Compound	Case	Functional	Remark	Result
(110) surface of silicon with every outermost atom terminated by a single hydrogen atom	etch step (*Si)(*SiH)SiBr2 + HBr(g) → (*SiH)SiBr3 + *SiH (HBr breaking the Si-Si back bond; once the site has reacted with 1 HBr), supercell cross-section 1.25 nm²	RPBE//r2SCAN+rVV10	not checked against measurements	adsorption energy of the pre-reaction complex (negative if exothermic) 0.03 eV; reaction energy from separated reactants to product -2.00 eV
GaN (10-10) facet with one Ga–NH2 bond per top Ga and one N–H bond per top N	reaction N-H* + InMe3 → N-InMe2* + CH4 (first ligand exchange), slab area 0.99 nm² per cell	HSE06-D3(BJ)//r2SCAN+rVV10	not checked against measurements	energy of adsorption of the unreacted species (exothermic taken as negative) -1.20 eV; reaction energy after byproduct desorption, relative to the separated reactants -1.18 eV; energy of the separated products relative to the separated reactants for the best site identified -1.95 eV; pre-desorption reaction energy E_rxn (vs. separated reactants) -1.43 eV; E_des of the gas-phase product 0.24 eV
chlorine-passivated germanium (001) surface with 2×1 periodicity	reaction Si2H6(g) + Cl* → SiH3* + SiH3Cl(g) (exchange with a surface group; the two bonds swap partners) at a surface Ge atom, periodic surface cell, 2.56 nm²	RPBE//r2SCAN+rVV10	not checked against measurements	precursor-state adsorption energy before reaction (negative = bound) 0.16 eV; net reaction energy including product desorption, from separated reactants to separated products -0.53 eV; pre-desorption reaction energy, from separated reactants to adsorbed products 0.39 eV; desorption energy of the gas-phase product -0.91 eV
α-cristobalite SiO2(101) with 4.9 single Si-OH groups per nm²	reaction O-Zr(NMe2)3* + NH2 → O-Zr(NMe2)2(NMeCH2)* + NH3 (hydrogen abstraction by a radical; following O-H* + Zr(NMe2)4 → O-Zr(NMe2)3* + HNMe2; the grafted Zr is bonded to one O and one OH of the surface), periodic surface cell, 1.63 nm²	RPBE//r2SCAN+rVV10	not checked against measurements; the starting surface has a lower form	precursor-state adsorption energy before reaction (negative = bound) -0.05 eV; net reaction energy including product desorption, from separated reactants to separated products -1.01 eV; pre-desorption reaction energy, from separated reactants to adsorbed products -1.00 eV; desorption energy of the gas-phase product -0.01 eV
H/4H-SiC(0001) at a coverage of one H on every surface Si site	etch step (*C)3Si• + CH3Cl(g) → (*C)3SiCl + CH3(g) (the dangling bond taking Cl from CH3Cl), supercell cross-section 0.98 nm²	RPBE//r2SCAN+rVV10	not checked against measurements; on the hexagonally stacked one of this polytype's two terraces	adsorption energy of the pre-reaction complex (negative if exothermic) 0.08 eV; reaction energy ΔE_r (free reactants → free products) -0.63 eV; energy change on forming the adsorbed products from the separated reactants -0.61 eV; desorption energy E_des of the volatile product -0.03 eV
NH2/NH-terminated β-Si3N4(0001) (6.0 and 6.0 nm⁻², respectively)	reaction N-Zr(C5H5)(NH2)2* + NH3 → N-Zr(NH2)3* + CpH (co-reactant's ligand exchange; following N-H* + ZrCp(NMe2)3 → N-Zr(C5H5)(NMe2)2* + HNMe2 and then N-Zr(C5H5)(NMe2)2* + NH3 → N-Zr(C5H5)(NH2)(NMe2)* + HNMe2 and then N-Zr(C5H5)(NH2)(NMe2)* + NH3 → N-Zr(C5H5)(NH2)2* + HNMe2; the grafted Zr is bonded to one NH of the surface), slab area 1.50 nm² per cell	HSE06-D3(BJ)//r2SCAN+rVV10	not checked against measurements	energy of adsorption of the unreacted species (exothermic taken as negative) -0.67 eV; reaction energy after byproduct desorption, relative to the separated reactants 1.19 eV; energy of the separated products relative to the separated reactants for the best site identified 1.13 eV; pre-desorption reaction energy E_rxn (vs. separated reactants) 0.84 eV; E_des of the gas-phase product 0.35 eV
adsorbate-free GaAs(110)	etch step CH2F2(g) → CH2F (on 1 As) + F (on 1 Ga) (CH2F2 breaking its C-F bond), supercell cross-section 1.35 nm²	HSE06-D3(BJ)//r2SCAN+rVV10	not checked against measurements	adsorption energy of the pre-reaction complex (negative if exothermic) -0.32 eV; reaction energy from separated reactants to product -0.90 eV
non-crystalline HfO2 with 6.7 F atoms per square nanometre	ligand transfer F* + Ga(CH3)3 → CH3* + GaF(CH3)2, which hands CH3 to a top Hf atom (originally bonded to 5 F and 1 O), 1.19 nm^2 surface supercell	ωB97M-V//r2SCAN+rVV10	not checked against measurements; one patch of a glass that a learned potential made; the surface is metastable, as it has a lower form	adsorption energy of the unreacted molecule (negative = exothermic) -0.97 eV; reaction energy ΔE = E(separated products) − E(separated reactants) 0.94 eV; energy of the adsorbed product state with respect to the separated reactants -0.65 eV; desorption energy of the volatile product 1.59 eV
hydroxylated β-Ga2O3(010), with 5.8 terminal OH and 5.8 bridging OH per nm²	reaction O-GaMe2* + OH → O-GaMe(OH)* + Me (ligand's substitution by a radical; following O-H* + GaMe3 → O-GaMe2* + CH4; the grafted Ga is bonded to one O and one OH of the surface), 1.37 nm² cell	r2SCAN+rVV10	not checked against measurements; an electron probably moves on adsorption; the surface has already gained unpaired spins	precursor-state adsorption energy before reaction (negative = bound) -1.96 eV
clean (10-10) surface of AlN	reaction TiCl4 → TiCl3* + Cl* (dissociative adsorption), periodic surface cell, 0.93 nm²	rev-vdW-DF2//r2SCAN+rVV10	not checked against measurements; other bonds change too; that state lies past the path's highest saddle	precursor-state adsorption energy before reaction (negative = bound) -3.45 eV
hydroxylated α-Al2O3(0001) slab carrying 15.3 bridging OH groups per square nanometre	reaction O-H* + Ge(OEt)4 → O-Ge(OEt)3* + EtOH (first ligand exchange), slab area 1.37 nm² per cell	r2SCAN+rVV10	not checked against measurements	energy of adsorption of the unreacted species (exothermic taken as negative) -1.31 eV; reaction energy after byproduct desorption, relative to the separated reactants -0.75 eV; energy of the separated products relative to the separated reactants for the best site identified -1.02 eV; pre-desorption reaction energy E_rxn (vs. separated reactants) -1.62 eV; E_des of the gas-phase product 0.87 eV
otherwise hydrogen-covered InN(0001) surface	reaction GaCH3(g) + NH2* → NH(GaH(CH3))* (insertion in a surface bond) at a surface In atom, three out of four top-layer atoms carry H, as does an In next to the site, 1.30 nm² simulation cell	r2SCAN+rVV10	not checked against measurements; its electronic state is in doubt; the path was followed in a higher electronic state; the surface has already gained unpaired spins; the surface rearranged as it relaxed	precursor-state adsorption energy before reaction (negative = bound) -2.64 eV